| formula | symmetry | case | method | remark | result |
|---|---|---|---|---|---|
| Hf4RhCu | Cmmm | - | PET-MAD-S 1.6 (machine-learned potential) | - | formation energy -0.41 eV/atom |
| Ca2Pt2Al | Immm | -0.75% uniaxial strain along [001] | PET-OMat-S (machine-learned potential) | - | volume 21.6 Å³/atom |
| CaCrBr₆ | R-3, no. 148 | - | LDA | - | volume 25.6 Å³/atom |
| Mg3Zn3Se5Te | P3m1 | - | HSEsol | - | calculated energy gap 1.72 eV |
| Ni₃In₂ | P-3m1, no. 164 | - | MACE-MPA-0 (machine-learned potential) | - | bulk modulus B0 103 GPa |
| C15 TaCo2 | Fd-3m | - | PBEsol | - | formation energy -0.26 eV/atom |
| Cr3Pd7 | C2/m | spins alternating (010) planes | PBEsol | - | density of states within about 0.4 eV of the Fermi energy 1.119 states/eV per atom; highest spin moment of any atom 2.838 Bohr magnetons; energy relative to the FM-initialized state -123.1 meV per Cr atom |
| MgCd₇S₅Se₃ | P3m1, no. 156 | - | HSE06 | doubtful: it includes the strain energy of another functional's geometry | formation energy -0.83 eV/atom |